1. V5Te8 (vanadium telluride) (space group P-3m1, #164): r2SCAN+rVV10 magnitude of the spin contribution to the tellurium magnetic moment in the presence of SOC 0.17 μB, total spin moment M_spin with spin–orbit coupling (SOC) 9.38 μB per formula unit
2. Ba2CaZn3F12 (barium calcium zinc fluoride) (space group R-3m, #166): HSE06 calculated band gap 6.8 eV
3. tetragonal DyNbO4: r2SCAN volume per atom 12 Å^3/atom
4. Sc3Al (space group P63/mmc): r2SCAN D(E_F) 0.84 per eV per atom
5. V-Fe-Ru compound VFeRu (space group P-3m1, #164): r2SCAN volume magnetization μ_0M 0.85 T, spin polarization ratio at the Fermi level 25 %
6. Mg-Ga-Al compound MgGa2Al6 (space group C2/m, #12): r2SCAN magnitude of C_Q(Ga) 9.25 MHz, highest pure quadrupole resonance frequency of gallium 4.62 MHz
7. CdSnSbAs (space group I2_12_12_1, #24): r2SCAN+rVV10 C44 29.7 GPa, C55 28.9 GPa, C66 29.9 GPa
8. Ag3TcI2Cl6 (space group C2/m, #12): r2SCAN+rVV10 E_form -0.7 eV atom⁻¹
9. Tl5Ag3(P2S6)2 (space group C2/c, #15): r2SCAN+rVV10 valence-band hole effective mass at an angle of 2° to a 0.76 m0, effective mass of holes in the b direction 3.6 m0, hole eff. mass (2° from ab-plane normal) 4.8 m0
10. UH2Br (space group R-3m, #166): HSE06 calculated direct band gap 1.67 eV
11. Sc-Al compound Sc2Al (space group P6_3/mmc, #194): r2SCAN plasma frequency ω_p 2.88 eV, v_F,rms 2.70 ×10⁵ m/s, product of resistivity and mean free path 17.4 ×10⁻¹⁶ Ω m², smallest intraband plasma frequency 2.63 eV, maximum plasma energy ħω_p 3.33 eV, figure of merit ρλ along the optimal transport axis 13.5 ×10⁻¹⁶ Ω m²
12. Ba-Au-In compound Ba5AuIn4 (space group P4/mmm, #123): r2SCAN plasma frequency ω_p 3.72 eV, v_F,rms 5.34 ×10⁵ m/s, product of resistivity and mean free path 20.6 ×10⁻¹⁶ Ω m², smallest intraband plasma frequency 2.96 eV, maximum plasma energy ħω_p 4.05 eV, figure of merit ρλ along the optimal transport axis 17.0 ×10⁻¹⁶ Ω m²
13. Y3InTe (space group P21/m): r2SCAN+rVV10 DOS at E_F with SOC 0.55 per eV per atom
14. Pd-Tl compound Pd13Tl9 (space group P-3m1, #164): r2SCAN plasma frequency ω_p 3.22 eV, v_F,rms 4.91 ×10⁵ m/s, product of resistivity and mean free path 25.6 ×10⁻¹⁶ Ω m², smallest intraband plasma frequency 3.13 eV, maximum plasma energy ħω_p 3.39 eV, figure of merit ρλ along the optimal transport axis 24.9 ×10⁻¹⁶ Ω m²
15. Pd3Zn (space group P63/mmc): r2SCAN ε_2^inter(3 eV) 11, ε_2^inter(5 eV) 5.3
16. Na6CoBr8 (sodium cobalt bromide) (space group R-3m, #166): r2SCAN+U+rVV10 shifted to the HSE06 gap optical absorption edge at 10 μm⁻¹ (direct transitions only) 4.90 eV, optical absorption coefficient for vertical transitions at a wavelength of 589 nm 0.00 per μm, ideal solar cell efficiency for a 0.5 μm thick absorber with direct absorption only 0.0 %